Crystal	Case	Method	Remark	Shortest bond length between an F atom of the adsorbate and an Zn atom of the surface [Å]	Shortest bond length between an Mo atom of the adsorbate and an O atom of the surface [Å]	Largest change in molybdenum-fluorine bond length on adsorption [Å]
MoF₆ on fluorinated wurtzite ZnO(101̄0), surface F density 11.9 × 10¹⁴ cm⁻²	molecular adsorbate, areal density 0.75 nm⁻²	r²SCAN+rVV10	partly dissociated, with a bond stretched by over 18%; the surface is metastable, as it has a lower form; at best metastable, as a reacted form is lower in r2SCAN+rVV10; a bond of the surface opens	2.02	1.70	0.432